With r²SCAN+rVV10, we obtain for P-3m1 SnSe2(0001) on I41/amd ZrSiO4(100) a work of separation of 0.301 J/m², a shortest distance across of 3.08 Å and an interface dipole of 0.0274 eV. Calculations on hexagonal HfB₂(101̄1)/cubic SrTiO₃(110) with r²SCAN+rVV10 yield a shortest distance across of 1.45 Å and an interface dipole of 0.466 eV. With HSE06 + SOC, we obtain for the junction between In₀.₃₁₂₅Al₀.₆₈₇₅P and AlAs₀.₃₇₅P₀.₆₂₅, (001) orientation, at the in-plane lattice constant of GaAs an electron barrier from the first layer into the second of -0.138 eV, a hole barrier from the first layer into the second of -0.0532 eV, a theoretical first layer's gap of 2.09 eV and a theoretical second layer's gap of 1.90 eV. With r²SCAN+rVV10 with HSE06 band edges, we obtain for the cubic FeCo(110)/orthorhombic Sb₂Se₃(100) contact (remark: this method failed a lab check: a barrier's change between two metals on one substrate) an electron barrier of 0.605 eV and a hole barrier of 0.736 eV. With r²SCAN+rVV10 with HSE06 band edges, we obtain for the InSe(0001) [P6₃/mmc]/rhombohedral RbHoS₂(0001) heterointerface (remark: 4f levels left out) a valence offset (film less substrate) of -1.29 eV and a conduction offset (film less substrate) of -3.32 eV. Calculations on R-3m RbLaO2(0001) on P63mc GaN(0001)A, fit 2 with r²SCAN+rVV10 yield a work of separation of 0.443 J/m², a shortest distance across of 2.85 Å and an interface dipole of -2.76 eV. With r²SCAN+rVV10, we obtain for fcc Co(100)/cubic SrO(100) a shortest distance across of 2.41 Å and an interface dipole of 2.42 eV. Calculations on rhombohedral Ba₂NF(0001)/monoclinic Y₂SiO₅(101̄) with r²SCAN+rVV10 yield a work of separation of 1.14 J/m², a shortest distance across of 2.17 Å and an interface dipole of -0.818 eV. Calculations on BaO-terminated cubic perovskite-type BaZrO₃(001) covered by RuAl(110) with r²SCAN+rVV10 (remark: this method failed a lab check: a work of adhesion's change between two substrates) yield a work of separation of 0.990 J/m², a work of adhesion (at most twice the metal's surface energy) of 0.994 J/m² and a contact angle of 129 degrees. With r²SCAN+rVV10, we obtain for cubic V₃Ge(100)/anti-Ruddlesden–Popper Ca₄Bi₂O(001) (remark: this method failed a lab check: work of separation) a work of separation of 1.97 J/m². With r²SCAN+rVV10 with HSE06 band edges, we obtain for the rhombohedral BaTiF₆(011̄2)/orthorhombic P₂O₅(100) heterointerface a valence offset (film less substrate) of 0.620 eV and a conduction offset (film less substrate) of -0.350 eV. Calculations on the cubic CdTe(110)/cubic SrO(100) heterointerface with r²SCAN+rVV10 with HSE06 band edges yield a valence offset (film less substrate) of 1.06 eV and a conduction offset (film less substrate) of -2.42 eV.